First-principles data

When BaBi3 in Pm-3m (r2SCAN structure) is calculated with HSE06 hybrid DFT (remark: without dispersion, so weakly bound layers or chains may lie too far apart; the lattice has imaginary phonons at 295 K in one or more functionals), the specific Sharvin conductance, (001) plane is 0.549 ×10¹⁵ S/m², the specific Sharvin conductance, (110) plane is 0.543 ×10¹⁵ S/m² and the specific Sharvin conductance, (111) plane is 0.556 ×10¹⁵ S/m².
When the aluminum–scandium neutral-atom pair in isolation (lowest-energy state found, ratio of the interatomic potential to the unscreened nuclear repulsion) is calculated with scalar-relativistic r2SCAN (remark: not checked against measurements), the screening function at r = 1.6 Å is 0.00246, the screening function at r = 1.8 Å is 0.00120, the screening function at r = 2 Å is 0.000277, the screening function at r = 2.2 Å is -0.000384 and the screening function at r = 2.4 Å is -0.000768.